Simulation summary

With ωB97X-D3(BJ), we obtain for gaseous IrF3Cl⁻ (triplet, anion of: chlorotrifluoroiridium) a ∠(F–Ir–F)_max of 178 degrees.